First-principles data

compound	symmetry	case	theory	remark	result
Cd6S2Se3Te	P3m1	-	PBEsol	-	lowest optical phonon at the zone centre (negative if imaginary) 15.60 cm⁻¹
Bi₂O₂Se (bismuth oxyselenide)	I4/mmm, #139	-2.4% strain along [001], no Poisson relaxation	PBEsol	-	lowest optical phonon at the zone centre (negative if imaginary) 64.93 cm⁻¹
ordered CuInS₁.₅Se₀.₅	C2, #5	-	PBEsol	-	lowest optical phonon at the zone centre (negative if imaginary) 65.70 cm⁻¹
SnSi₅	P3m1, #156	(0001) in-plane biaxial strain of +2.4%, no out-of-plane cell relaxation	GFN1-xTB (tight binding)	-	lowest optical phonon at the zone centre (negative if imaginary) 56.02 cm⁻¹
KBiF₄	Cmmm, #65	-	PBEsol	-	lowest optical phonon at the zone centre (negative if imaginary) -48.44 cm⁻¹
FeCo₃Ni	Cm, #8	-	EAM (force field)	-	lowest optical phonon at the zone centre (negative if imaginary) 139.8 cm⁻¹
ordered Cd₀.₂₅Zn₀.₇₅S₀.₅Se₀.₅	P3m1, #156	-	PBE	-	lowest optical phonon at the zone centre (negative if imaginary) 35.51 cm⁻¹
GeO (germanium monoxide)	-	freestanding sheet, using the NiO cell parameters	SevenNet-0 (machine-learned potential)	-	lowest optical phonon at the zone centre (negative if imaginary) -164.4 cm⁻¹
SnSi₅C₆	P3m1, #156	-	SevenNet-l3i5 (machine-learned potential)	-	lowest optical phonon at the zone centre (negative if imaginary) 87.56 cm⁻¹
Ba₂SbTaO₆	R3̄, #148	-	PBE	-	lowest optical phonon at the zone centre (negative if imaginary) -36.51 cm⁻¹
Sn2Ge3Si3	P3m1	at 2 GPa	PBEsol	-	lowest optical phonon at the zone centre (negative if imaginary) 34.71 cm⁻¹
Ge3Si	P-4m2	-	r2SCAN	-	lowest optical phonon at the zone centre (negative if imaginary) 95.27 cm⁻¹
β-gallium nitride	-	[001] axis strained uniaxially by +1.6%	GFN1-xTB (tight binding)	-	lowest optical phonon at the zone centre (negative if imaginary) 405.2 cm⁻¹
InGaN2	P-4m2	+4.5% uniaxial strain along [001]	PBEsol	-	lowest optical phonon at the zone centre (negative if imaginary) 138.8 cm⁻¹
LiBTe₂	R3m, #160	-	PBE	-	lowest optical phonon at the zone centre (negative if imaginary) 26.65 cm⁻¹
Pb₂OS	R3̄m, #166	-	WC	-	lowest optical phonon at the zone centre (negative if imaginary) 58.59 cm⁻¹
K2NiZrO4	F-43m	-	MACE-MPA-0 (machine-learned potential)	-	lowest optical phonon at the zone centre (negative if imaginary) -180.5 cm⁻¹
Zn2SSe	P-4m2	-	PBEsol	-	lowest optical phonon at the zone centre (negative if imaginary) 77.99 cm⁻¹; mean electronic relative permittivity 6.736; long-wavelength refractive index (mean over directions) 2.595
NaAu3S2	Fd-3m	-	MACE-MPA-0 (machine-learned potential)	-	lowest optical phonon at the zone centre (negative if imaginary) -27.87 cm⁻¹
Al₂CoCu	P4/mmm, #123	[110] axis strained uniaxially by +0.8%	PBEsol	-	lowest optical phonon at the zone centre (negative if imaginary) 154.7 cm⁻¹
PdNi₆AuIn₄	Pmm2, #25	-	SevenNet-0 (machine-learned potential)	-	lowest optical phonon at the zone centre (negative if imaginary) -46.40 cm⁻¹
LiInS₂ (lithium thioindate)	Pmmm, #47	-	PET-OMAD-S (machine-learned potential)	-	lowest optical phonon at the zone centre (negative if imaginary) -49.16 cm⁻¹
antifluorite sodium selenide	-	[001] axis strained uniaxially by -2%	PBE	-	lowest optical phonon at the zone centre (negative if imaginary) 155.9 cm⁻¹; mean electronic relative permittivity 3.906
ordered Cd₀.₂₅Mg₀.₇₅O	Pm, #6	-	CHGNet 0.3.0 (machine-learned potential)	-	lowest optical phonon at the zone centre (negative if imaginary) 80.57 cm⁻¹
NaAlSSe	R3m, #160	-	PET-MAD-S 1.6 (machine-learned potential)	-	lowest optical phonon at the zone centre (negative if imaginary) 61.54 cm⁻¹
YPb₃	Pm3̄m, #221	-	RPBE	-	lowest optical phonon at the zone centre (negative if imaginary) 60.88 cm⁻¹
ordered Ta₀.₅Nb₀.₅P	Imm2, #44	under biaxial strain of +2.4% in the (010) plane	r2SCAN	-	lowest optical phonon at the zone centre (negative if imaginary) 152.3 cm⁻¹
YScInN₃	Imm2, #44	-	PET-MAD-S 1.6+D3(BJ) (machine-learned potential)	-	lowest optical phonon at the zone centre (negative if imaginary) 131.4 cm⁻¹
CoCu₃	R3̄m, #166	-	PET-OMat-S (machine-learned potential)	-	lowest optical phonon at the zone centre (negative if imaginary) 83.62 cm⁻¹
WC-type HfS	P-6m2	-	LDA	-	lowest optical phonon at the zone centre (negative if imaginary) 320.6 cm⁻¹
KCuH₃	I4/mcm, #140	[110] axis strained uniaxially by +2.4%	r2SCAN	doubtful: the cells may differ in a second way, such as a distortion that only some of them made, so their differences needn't come from the stated change	lowest optical phonon at the zone centre (negative if imaginary) 45.20 cm⁻¹
Sc3NbN4	Pm-3m	on the lattice of HfSc3N4	PBEsol	-	lowest optical phonon at the zone centre (negative if imaginary) 214.2 cm⁻¹